Computed values

Q: What does vdW-DF-cx give for rhombohedral strontium calcium platinum oxide (SrCaPt3O8) (space group R3m) (remark: doubtful: it includes the strain energy of another functional's geometry)?
A: The energy of mixing from Ca2Pt3O8 and Sr2Pt3O8 in the R-3m structure is 4.847 meV/atom.